Calculated properties

DFT (r2SCAN) run on VRu2Zn (Fm-3m) finished: R(589 nm) = 67.08 %, n(193 nm) = 0.962